formula & symmetry & system & functional & remark & result \\
\hline
gas-phase reaction Rh(C5Me5)(CO)2 → Rh(C5Me5)(CO) + CO & - & - & a collision-limit estimate on PBE0-D3(BJ) & not checked against measurements; a ground state's spin is unsure & log10 of the upper limit to the high-pressure-limit rate constant (s⁻¹) at 200 °C -7.8; log10 of the upper limit to the high-pressure-limit rate constant (s⁻¹) at 300 °C -3.3; log10 of the upper limit to the high-pressure-limit rate constant (s⁻¹) at 400 °C -0.1 \\
SiMe3(NHSiMe3) adsorbed on bare NiSi(010), in the setting Pnma, whose b is the shortest axis & - & coverage 0.44 per nm², reacted: split into SiC3H9 (on Si) and SiC3H10N (on Si), 1 Si-N bond opened & r2SCAN+rVV10 & not checked against measurements; the thin slab distorts; the surface is metastable, as it has a lower form; other products may be lower & reactive adsorption energy relative to the gas-phase molecule (negative = exothermic) -2.10 eV \\
the gas-phase dissociation MoO2Cl2(SMe2) → MoOCl2(SMe2) + O & - & - & PBE0-D3(BJ)//ωB97X-D3(BJ) & not checked against measurements; a ground state's spin is unsure & energy required to break the bond at T = 0 K 5.36 eV \\
(0001) face of beta-Si3N4 carrying 6.0 NH2 sites and 6.0 NH sites per nm² & - & band of the antisymmetric Si-N stretch of NH bonded to two Si (one mode per cell) at the reacting site after the step N-H* + SiMe2(NMe2)2 → N-SiMe2(NMe2)* + HNMe2, slab model with a cell area of 1.5 nm² & GGA-PBEsol & the product may have lower forms & mean internuclear distance r of the bonds taking part in the stretch 1.727 Å \\
C adsorbed on Al-terminated RuAl(100) & - & most favorable site, 1.4 C atoms nm⁻² & rev-vdW-DF2 & - & signed vertical distance of C above the clean slab's top atoms 0.84 Å; shortest C–Al distance 2.07 Å; shortest C–Ru distance 2.39 Å; net Bader charge of C -2.39 e \\
α-quartz SiO2 & - & vacant Si site complexed with the H interstitial (Va_Si–H_i), C1 geometry, q = +1 & RPBE at r2SCAN's lattice & further local modes may be missing; may depend on the cell's size and k-points & bond length r(H–O) in the defect centre 0.967 Å; H···O distance from the defect H atom to the nearest acceptor it points toward 2.12 Å; bond length r(O–O) in the defect center 1.221 Å \\
non-crystalline In–Ga–Zn oxide with [In]:[Ga]:[Zn] = 5:1:3 & - & In atom (bonded to 5 O; to 6 O without the defect; 2.50 Å from the defect) at an O vacancy holding one H (charge +1; as H on metal; the missing O was bonded to 3 In and 1 Zn; nearest metals Zn at 1.8 Å, In at 2.2 Å, In at 2.3 Å, In at 2.5 Å and In at 3.6 Å) & r2SCAN meta-GGA & not checked against measurements; a learned potential made the glass; without the cell's charged background, about 0.2 eV higher per unit of positive charge; with the core hole its sign may differ & In 1s XPS binding energy shift (initial-state approximation) referenced to the mean of all In sites in the defect-free film 0.62 eV; change in the atom's initial-state In 1s binding energy on introducing the defect 0.41 eV \\
argutite (GeO2) & - & As on the Ge site (As_Ge), defects of charge +1, no scattering by free electrons or holes, mean over crystal directions & HSE06 (partly with r2SCAN force constants) + T-matrix and Boltzmann transport & the same calculation in r2SCAN missed its lab check on dopants that give free carriers; the defect's scattering is probably a little low; the change in the bonds probably reaches beyond the atoms calculated & defect density threshold for 10% suppression of κph at T = 300 K 3.2e+20 cm^-3 \\
O-transfer step from adsorbed CH3CO to the Rh(111) surface, CH3CO* → CH3C* + O* & - & - & harmonic transition-state theory on RPBE//rev-vdW-DF2 & - & 200 °C forward rate constant, log10(k/s⁻¹) -3.0; 300 °C forward rate constant, log10(k/s⁻¹) -0.3; 400 °C forward rate constant, log10(k/s⁻¹) 1.6; log10 of the reverse rate coefficient in s⁻¹ per surface site at 300 °C, for unit coverages of the reacting species -1.5 \\
surface reaction H2* + F* → HF* + H* on the Mo(110) surface & - & - & r2SCAN+rVV10//rev-vdW-DF2 & the same calculation in rev-vdW-DF2 missed its lab check; probably too high; only an estimate, as no saddle converged & ΔE‡ from the separately adsorbed reactants 0.78 eV \\
W native oxide, modeled as a-WO3 with 4.1 OH/nm² & - & reaction [C4H9S]* + MoO2Cl2 → Cl* + [C4H9S]MoO2Cl at a full inhibitor layer of butanethiol (bound by BuSH + OH* → C4H9S* + H2O; 4.1 per nm²), 1.46 nm² periodic slab model & rev-vdW-DF2//r2SCAN+rVV10 & not checked against measurements; one patch of a glass that a learned potential made; the separated products may be too high & reaction energy to the fully separated products, referenced to the separated reactants 0.38 eV \\
SiH2N(C(CH3)(NCH3))(CH3)* → Me-amd* + SiH2* on the Ru/Si-terminated (110) surface of CsCl-type RuSi & - & Me-amd: N,N'-dimethylacetamidinate & RPBE//rev-vdW-DF2 & - & transition-state energy relative to the adsorbed reactant 0.85 eV \\
bare Cu(111) versus amorphous SiO2 with 4.1 OH per nm² & - & initial uptake of TiBr4 with no inhibitor, precursor at 10 Pa & transition-state theory on rev-vdW-DF2//r2SCAN+rVV10 (no better than guessing on published processes) & this method missed its lab check on sticking probabilities; first steps on ideal surfaces, not a film's selectivity; one patch of a glass that a learned potential made; the limits are for a further step that takes 1 s or no time; the reference surface relaxed to a lower form; the slab has a lower form; this approach missed its lab check on selectivity; uptake on Cu(111) is rough; uptake on SiO2 is rough & log10 uptake-rate ratio, Cu(111) over SiO2, at 250 °C (lower bound) -0.4; log10 uptake-rate ratio, Cu(111) over SiO2, at 400 °C (lower bound) -2.9; log10 uptake-rate ratio, Cu(111) over SiO2, at 550 °C (lower bound) -4.4; maximum log10 ratio of uptake rates, Cu(111) over SiO2, at 250 °C (upper bound) 4.0; maximum log10 ratio of uptake rates, Cu(111) over SiO2, at 400 °C (upper bound) 4.2; maximum log10 ratio of uptake rates, Cu(111) over SiO2, at 550 °C (upper bound) 4.2 \\
5-layer stack of WS2 in AbA BcB AbA BaB CbC stacking & - & stacking listed bottom to top, anions in uppercase & DFT-LDA & not checked against measurements & interlayer distance between the facing atomic planes of layers 1 and 2 from the bottom 2.937 Å; interlayer distance between the facing atomic planes of layers 2 and 3 from the bottom 2.945 Å; interlayer distance between the facing atomic planes of layers 3 and 4 from the bottom 2.945 Å; interlayer distance between the facing atomic planes of layers 4 and 5 from the bottom 2.938 Å \\
SiC & P63mc & S on C's site at the Si core of the basal 90° Shockley partial, 4H polytype, Burgers vector 1/3⟨1-100⟩, line along ⟨11-20⟩, glide plane (0001), core structure: glide set, with the double-period reconstruction, one defect per 12.3 Å of line & r2SCAN meta-GGA & - & nearest-neighbor distance of S at the dislocation core, charge state +2 2.21 Å; Löwdin atomic charge of S at the dislocation core (defect charge state +2) -0.08 e; distance of the lowest-energy site from the dislocation core centre, charge state +2 3.1 Å; percentage excess in Voronoi volume, in the pristine core, at its preferred site in charge state +2 13.0 % \\
RuCl(CO)* dissociation into RuCl* and CO* on Ru(0001) & - & - & harmonic transition-state theory on RPBE//rev-vdW-DF2 & - & 200 °C forward rate constant, log10(k/s⁻¹) 7.5; 300 °C forward rate constant, log10(k/s⁻¹) 8.5; 400 °C forward rate constant, log10(k/s⁻¹) 9.2; log10 of the reverse rate coefficient in s⁻¹ per surface site at 300 °C, for unit coverages of the reacting species 5.7 \\
F_O in low-density a-InGaZnO4 (5.53 g/cm³) & - & original site bonds O–Ga 1.81 Å, O–Zn 1.92 Å, O–In 2.13 Å, EF = E_CBM, chemical potentials from ½F2 and ½O2 & r2SCAN meta-GGA & a learned potential made the glass; not checked against measurements; one site in one model & formation energy at charge +1 -0.63 eV; formation energy at charge -1 0.49 eV \\
the gas-phase dissociation AlH3(NMe3) → AlH3 + NMe3 & - & - & CCSD(T)//ωB97X-D3(BJ) & not checked against measurements & energy required to break the bond at T = 0 K 1.42 eV \\
TiN(111), with a full layer of O in the places of the next N, after adsorbing 3.2 Cl per nm² & - & in-plane supercell area: 0.93 nm2 & r2SCAN+rVV10 & a rebuilt layer, which a real surface needn't reach & initial mean Bader charge on lifted surface Ti with 1 bonds to added Cl 2.09 e; Bader charge after modification (mean), lifted surface Ti bonded to 1 added Cl 2.21 e; average pre-modification Ti–O bond distance over the unbroken backbonds of lifted surface Ti coordinated to 1 added Cl 1.957 Å; average post-modification Ti–O bond distance over the unbroken backbonds of lifted surface Ti coordinated to 1 added Cl 1.831 Å \\
lone tantalum adatom on suspended monolayer 1H-MoS2 with one oxygen dopant replacing an S atom of the upper face & - & - & RPBE on r2SCAN+rVV10 geometries & not checked against measurements; a lower state that displaces an atom of the sheet isn't counted & energy barrier for passing through the monolayer from its lowest-energy site 2.75 eV \\
transition state of the gas-phase reaction SiCl(CH3)3 + cyclo[NHSiH2NHSiH2] → Si(CH3)3(cyclo[NSiH2NHSiH2]) + HCl & - & singlet path; second reactant: a molecular model of a silazane ring of two Si; surface modeled: silicon nitride & ωB97X-D3(BJ) & - & absolute value of the imaginary frequency 116 cm-1; Hirshfeld group charge Q of the atoms originating from the first reactant -0.27 e \\
gaseous GeMe3(NEtMe)⁺ & - & doublet, cation of: (ethylmethylamino)trimethylgermane & ωB97X-D3(BJ) & - & E_ZPE 6.033 eV \\
non-crystalline In–Ga–Zn oxide with [In]:[Ga]:[Zn] = 3:1:2 & - & O atom (bonded to 3 In and 1 Zn; 2.93 Å from the defect) at an O vacancy holding one H (charge -1; as H on metal; the missing O was bonded to 2 In and 2 Zn; nearest metals In at 1.3 Å, In at 1.7 Å, In at 2.8 Å, Zn at 3.8 Å and Ga at 3.8 Å) & r2SCAN meta-GGA & not checked against measurements; a learned potential made the glass; metals trap two of the electrons, and in HSE06 such forms are almost never as stable as charge +1; without the cell's charged background, about 0.2 eV higher per unit of positive charge; with the core hole its sign may differ & O 1s XPS binding energy shift (initial-state approximation) referenced to the mean of all O sites in the defect-free film -0.37 eV; change in the atom's initial-state O 1s binding energy on introducing the defect -0.28 eV \\
Si–O bond-breaking reaction in HF-assisted aqueous hydrolysis of a low-k organosilicate, modeled by the Si(CH3)(OH)2-OSiH3 cluster & - & microsolvated by 3 extra waters, 1 mol/L etchant, associative route, not the most favorable path found & r2SCAN-D4/SMD//B3LYP-D4 & this method missed its lab check & Δ‡G at 25 °C (greatest increase from the reactants or any preceding local minimum) 93.5 kJ mol⁻¹ \\